Calculated properties

Formula	Space group	Theory	Cu 3d orbital occupancy per atom	Normalized first moment of the occupied Cu 3d projected density of states about E$_F$ [eV]	Ni 3d orbital occupancy per atom	Normalized first moment of the occupied Ni 3d projected density of states about E$_F$ [eV]	O 2p orbital occupancy per atom	Normalized first moment of the occupied O 2p projected density of states about E$_F$ [eV]
Li$_3$Cu$_4$NiO$_8$	C2/m, no. 12	r2SCAN+U	9.1	-3.18	8.1	-4.08	5.1	-3.90